Simulation summary

Ba4BiAsBr2 (P2/m, no. 10) | r2SCAN+rVV10 | electric field gradient (EFG) V<sub>zz</sub> at bismuth nuclei 12.4 ×10²¹ V/m² | quadrupole asymmetry parameter for bismuth 0.26 | size of the Bi NMR quadrupolar coupling C<sub>Q</sub> 126 MHz | maximum bismuth nuclear quadrupole resonance (NQR) frequency 21.0 MHz | electric field gradient (EFG) V<sub>zz</sub> at arsenic nuclei 3.42 ×10²¹ V/m² | quadrupole asymmetry parameter for arsenic 0.36
MgTi2W (P4/mmm) | DFT (r2SCAN) | wavelength at the reflectance minimum 440 nm | dip reflectance 48 %
CsZn2PuBr8 (R-3, no. 148) | r2SCAN+rVV10 | spontaneous magnetization 0.15 T
Co-Pd-Cu compound CoPd<sub>6</sub>Cu<sub>5</sub> (Immm, No. 71) | DFT (r2SCAN) | volume 13 Å³ per atom
Zr2FeIr (Fm-3m) | DFT (r2SCAN) | shortest Zr–Fe distance 2.82 Å | shortest Zr–Ir distance 2.82 Å
Ta<sub>6</sub>CoAs<sub>2</sub> (tantalum cobalt arsenide) (P-62m, No. 189) | DFT (r2SCAN) | R(450 nm) 50 % | R(550 nm) 54 % | R(633 nm) 54 % | R(650 nm) 55 %
CuMnO<sub>3</sub>F (C2/m, No. 12) | r2SCAN+U | volume 10 Å³ per atom
YPt2O4 (I41/a) | hybrid DFT (HSE06) | calculated E<sub>gap</sub> 0.0 eV